First-principles data

When the reaction O-H* + HfCp2Cl2 → O-Hf(C5H5)Cl2* + CpH (HfCp2Cl2 = dichlorobis(cyclopentadienyl)hafnium) at a full inhibitor layer of butanethiol (bound by BuSH + OH* → C4H9S* + H2O; 3.3 per nm²), less one molecule per cell, on OH-terminated amorphous HfO2 (6.7 OH nm⁻²) (simulation cell cross-section 1.19 nm²) is calculated with rev-vdW-DF2//r²SCAN+rVV10 (remark: not checked against measurements; one patch of a glass that a learned potential made), the reaction energy from the separated reactants to the adsorbed products is -1.00 eV and the overall reaction energy, separated reactants to separated products is -0.71 eV. We ran r²SCAN+rVV10//rev-vdW-DF2 on CH4* → CH3* + H* on the Si-terminated NiSi2(111) surface (remark: not checked against measurements) and found that its reaction energy with each species adsorbed separately is -0.65 eV. We ran rev-vdW-DF2 on SiFI2* → SiFI* + I* on the Si-terminated CoSi2(111) surface (remark: not checked against measurements) and found that its reaction energy with each species adsorbed separately is -0.34 eV. When the reaction Sc(N(CH3)2)2* + H* → Sc(N(CH3)2)* + HN(CH3)2* on Al/Sc-terminated Al3Sc(111) is calculated with optB88-vdW//rev-vdW-DF2 (remark: this method puts whole depositions too far uphill), the reaction energy with each species adsorbed separately is 0.78 eV. We ran HSE06-D3(BJ)//r²SCAN+rVV10 on the reaction RuCpEt(CO)2 → Ru(C5H5)Et(CO)* + CO (RuCpEt(CO)2 = dicarbonyl(cyclopentadienyl)(ethyl)ruthenium) at a full inhibitor layer of acetic acid (bound by AcOH + OH* → C2H3O2* + H2O; 0.7 per nm²) on methylated amorphous SiO2 (a model of SiOCH), with 2.8 Si-CH3 and 1.4 OH per nm² (1.45 nm² cell) (remark: not checked against measurements; one patch of a glass that a learned potential made; the slab may have a lower form) and found that its reaction energy from the separated reactants to the adsorbed products is 1.32 eV and its overall reaction energy, separated reactants to separated products is 1.60 eV. When the reaction N-H* + APTES → N-Si(OEt)2(C3H8N)* + EtOH (APTES = (3-aminopropyl)triethoxysilane) on amorphous Si3N4 with 4.3 NH2 and 4.3 NH per nm² (1.16 nm² cell) is calculated with optB88-vdW//r²SCAN+rVV10 (remark: not checked against measurements; its edge-sharing tetrahedra may be unusually reactive; one patch of a glass that a learned potential made; the slab has a lower form), the reaction energy from the separated reactants to the adsorbed products is -0.78 eV, the overall reaction energy, separated reactants to separated products is -0.03 eV, the E(separated products) − E(separated reactants), with the surface annealed is -0.31 eV and the by-product desorption energy is 0.75 eV. When the reaction [C4H7O]* + HfCl4 → Cl* + [C4H7O]HfCl3* at a full inhibitor layer of butanal (bound by butanal → C4H7O* + ½ H2; 5.9 per nm²) on Mo (110), bare (simulation cell cross-section 1.54 nm²) is calculated with optB88-vdW//r²SCAN+rVV10 (remark: not checked against measurements), the reaction energy from the separated reactants to the adsorbed products is 0.08 eV. We ran RPBE//rev-vdW-DF2 on the reaction Mo((CH3)3CN)2(N(CH3)2)2* + H* → Mo((CH3)3CN)2(N(CH3)2)* + HN(CH3)2* on Si-terminated tetragonal MoSi2(112) (remark: this method puts whole depositions too far uphill) and found that its reaction energy with each species adsorbed separately is -1.35 eV. When the etch step (*C)3SiH + O(g) → (*C)3Si• + OH(g) (O• taking H) on 4H-SiC(0001) surface with each topmost Si atom terminated by one H atom (supercell cross-section 0.98 nm²) is calculated with HSE06-D3(BJ)//r²SCAN+rVV10 (remark: not checked against measurements; on the hexagonally stacked one of this polytype's two terraces; other bonds change too), the overall reaction energy (isolated reactants to isolated products) is -0.61 eV, the reaction energy before product desorption (relative to isolated reactants) is -2.06 eV and the desorption energy of the gas-phase product is 1.45 eV. When the reaction Ge (second layer) + Si (top layer) → Ge (top layer) + Si (second layer) (direct exchange between the top two layers; the two bonded atoms swap places directly, with no adatom or vacancy to help) on H-covered Si(001)-2×1 (periodic surface cell, 2.36 nm²) is calculated with r²SCAN+rVV10 (remark: not checked against measurements; a bare dimer is flat rather than buckled in some state), the reaction energy, E(products) − E(reactants) is 0.11 eV. When the reaction [C4H9N]H* + HfCp(NMe2)3 → [C4H9N]Hf(C5H5)(NMe2)2* + HNMe2 (HfCp(NMe2)3 = (cyclopentadienyl)tris(dimethylamido)hafnium) at a full inhibitor layer of butylamine (bound by BuNH2 → C4H10N* + ½ H2; 2.5 per nm²) on Ru (0001), bare (simulation cell cross-section 1.57 nm²) is calculated with optB88-vdW//r²SCAN+rVV10 (remark: not checked against measurements; the separated products may be too high), the overall reaction energy, separated reactants to separated products is 0.10 eV. We ran r²SCAN+rVV10 on the reaction B-N + HF → B-F + H-N of one molecule with one B-N bond in sp²-hybridized amorphous BN (single 1.48 Å bond picked for low TS energy, attacked B 3-fold coordinated by N, leaving N 3-fold coordinated by B with its other bonds at 102° and 143° to this one) (remark: this method missed its lab check on reaction energies; the glass is a bond-switching model; other bonds change too) and found that its reaction energy relative to the gas-phase molecule and the pristine glass (negative = exothermic) is -2.81 eV.